crystal & space group & case & method & remark & result \\
\hline
copper & Fm-3m, No. 225 & substitutional molybdenum dopant & RPBE on r²SCAN geometries & not checked against measurements & solution energy (against bulk Mo) 1.82 eV \\
non-crystalline SiO2 & - & one Ne atom, energetically preferred site in one glass model, centered 2.82 Å from the nearest atom of the unperturbed network, closest approach Ne–O at 2.84 Å & PBE0-D3(BJ) on r²SCAN+rVV10 geometries & not checked against measurements; a learned potential made the glass & solution energy (from the free gas, negative if bound) -0.05 eV \\
carbon-doped oxide (SiCOH) with one CH3 per Si (amorphous Si22C22O33H66 model) & - & one Ne atom, energetically preferred site in one glass model, centered 2.65 Å from the nearest atom of the unperturbed network, closest approach Ne–H at 2.66 Å & rev-vdW-DF2 on r²SCAN+rVV10 geometries & not checked against measurements; the glass is a bond-switching model & solution energy (from the free gas, negative if bound) -0.11 eV \\
amorphous silicon oxycarbide with 9% C and no H (modelled as Si42C10O64) & - & one Kr atom, at one cell's lowest site, centred 3.46 Å from the nearest atom of the undisturbed glass, closest contacts Kr to O 3.47 Å and Kr to O 3.61 Å & r²SCAN+rVV10 & not checked against measurements; the glass is a bond-switching model & solution energy (from the free gas, negative if bound) -0.32 eV; zero-point correction to the solution energy 0.00 eV \\
elemental rhodium & Fm-3m, No. 225 & P–vacancy complex, P coordinated by 12 Rh, vacancy formation energy included, P from PH3 releasing H2 & r²SCAN+rVV10 on rescaled r²SCAN geometries & not checked against measurements & solution energy (without zero-point energy) -0.49 eV \\
titanium disilicide & Fddd, No. 70 & ruthenium at an interstitial site & PBEsol on r²SCAN geometries & not checked against measurements & solution energy (against bulk Ru) 2.65 eV \\
titanium(IV) carbide & Fm-3m, No. 225 & substitutional manganese on the titanium site & r2SCAN & not checked against measurements & solution energy (against bulk Mn and bulk Ti) 2.57 eV \\
RuSi & Pm-3m & F trapped at a vacancy of Si, F next to 8 Ru and 6 Si, including the vacancy's formation, F taken from HF with release of H2, removed Si referred to the pure element & PBEsol on rescaled r²SCAN geometries & not checked against measurements & solution energy (without zero-point energy) 3.22 eV; solution energy (with zero-point energy from r2SCAN) 3.14 eV \\
Nb4N3 & I4/mmm, No. 139 & substitutional cobalt on the nitrogen site, energetically preferred inequivalent site, rich-limit μ set by the bulk elements or by vacancies forming spontaneously, secondary compounds excluded & PBEsol on r²SCAN geometries & not checked against measurements & solution energy (Nb-rich, Co from bulk Co) 2.46 eV; solution energy (N-rich, Co from bulk Co) 5.18 eV \\
amorphous GeS2 & - & one Ar atom, at one cell's lowest site, centred 3.58 Å from the nearest atom of the undisturbed glass, closest contact Ar to S 3.61 Å & rev-vdW-DF2 on r²SCAN+rVV10 geometries & not checked against measurements; a learned potential made the glass & solution energy (from the free gas, negative if bound) -0.25 eV \\
SiO2 (amorphous, Si:OH = 6:1, model formula Si36O75H6) & - & one triplet O2 molecule, energetically preferred site in one glass model, centered 3.07 Å from the nearest atom of the unperturbed network, closest approach O–H at 2.84 Å & r²SCAN+rVV10 & not checked against measurements; the glass is a bond-switching model; the search can miss sites where the gas takes an electron or reacts & solution energy (from the free gas, negative if bound) -0.32 eV; zero-point correction to the solution energy 0.02 eV \\
NiAl & Pm-3m & interstitial P, most stable site, P next to 4 Ni and 4 Al, P taken from PH3 with release of H2 & r2SCAN & not checked against measurements & solution energy (without zero-point energy) 4.31 eV; solution energy (with zero-point energy) 4.14 eV \\
Si40C44H60 model of a-SiC:H at 42 at% H & - & one Xe atom, energetically preferred site in one glass model, centered 2.87 Å from the nearest atom of the unperturbed network, closest approach Xe–H at 2.90 Å & r²SCAN on r²SCAN+rVV10 geometries & not checked against measurements; the glass is a bond-switching model & solution energy (from the free gas, negative if bound) 0.00 eV \\
cobalt monoaluminide & Pm-3m, No. 221 & V_Co–Cl complex, Cl adjacent to 8 Al and 5 Co, including the cost of creating the Co vacancy, relative to gas-phase Cl2 and pure cobalt & r²SCAN+rVV10 on rescaled r²SCAN geometries & not checked against measurements; run without spin, though r2SCAN would give the crystal moments & solution energy (without zero-point energy) 4.65 eV; solution energy (with zero-point energy from r2SCAN) 4.67 eV \\
interstitial Ni impurity in hydrogenated silicon nitride dielectric (amorphous SiN:H, [H] = 20 at.%) & - & net charge +1, Fermi energy at midgap, cell average over ground-state sites & r²SCAN+rVV10 on r²SCAN geometries & not checked against measurements; the glass is a bond-switching model & solution energy (against bulk Ni) 1.60 eV; solution energy (against a free Ni atom) -3.24 eV \\
an extra Ga atom in amorphous In2O3 & - & charge +3, Fermi level at mid-gap, mean over cells' lowest sites & HSE06 on r²SCAN geometries & not checked against measurements; a learned potential made the glass & solution energy (against a free Ga atom) -7.96 eV \\
excess Sr atom dissolved in fluorosilicate glass (SiOF) at 7% F & - & charge state 0, averaged over the lowest-energy site in each cell & HSE06 on r²SCAN geometries & not checked against measurements; the glass is a bond-switching model & solution energy (against a free Sr atom) -1.84 eV \\
TaSi2 & P6222 & Mo on Si's site, rich limits set by the pure elements or spontaneous vacancies, ignoring other compounds & RPBE on r²SCAN geometries & not checked against measurements & solution energy (Ta-rich, Mo from bulk Mo) 1.49 eV; solution energy (Si-rich, Mo from bulk Mo) 2.15 eV \\
hydrogenated amorphous carbon (a-C:H, 36 at.% H, C96H54 cell) & - & one triplet O2 molecule, energetically preferred site in one glass model, centered 2.63 Å from the nearest atom of the unperturbed network, closest approach O–H at 2.55 Å & PBE0-D3(BJ) on r²SCAN+rVV10 geometries & not checked against measurements; the glass is a bond-switching model; the search can miss sites where the gas takes an electron or reacts; another electronic state may be lower & solution energy (from the free gas, negative if bound) -0.20 eV \\
an extra Zn atom in amorphous SiO2 of ordinary density, built by bond switching & - & charge +2, Fermi level at mid-gap, mean over cells' lowest sites & r2SCAN & not checked against measurements; the glass is a bond-switching model & solution energy (against bulk Zn) 2.96 eV; solution energy (against a free Zn atom) 1.49 eV \\
RuTi & Pm-3m, No. 221 & V_Ti–H complex, H adjacent to 2 Ru and 2 Ti, including the cost of creating the Ti vacancy, relative to gas-phase H2 and pure titanium & r²SCAN+rVV10 on rescaled r²SCAN geometries & not checked against measurements & solution energy (without zero-point energy) 3.54 eV \\
amorphous carbon-doped silicon oxide (SiCOH) with a methyl/Si molar ratio of one third (represented by Si30C10O55H30) & - & one CO molecule, energetically preferred site in one glass model, centered 3.27 Å from the nearest atom of the unperturbed network, closest approach O–H at 2.89 Å & r²SCAN on r²SCAN+rVV10 geometries & not checked against measurements; the glass is a bond-switching model; a lower site may be missing & solution energy (from the free gas, negative if bound) -0.10 eV \\
BPSG with an atomic ratio B:P:Si = 3:2:14 (modeled as Si28B6P4O75) & - & one He atom, energetically preferred site in one glass model, centered 3.15 Å from the nearest atom of the unperturbed network, closest approach He–O at 3.16 Å & PBE0-D3(BJ) on r²SCAN+rVV10 geometries & not checked against measurements; the glass is a bond-switching model & solution energy (from the free gas, negative if bound) -0.06 eV \\
amorphous W2N with one added Re atom & - & largest interstitial voids as initial sites, relaxed, arithmetic mean over sites & r2SCAN & not checked against measurements; a learned potential made the glass; the glass settled further at some sites & solution energy (against bulk Re) 0.94 eV \\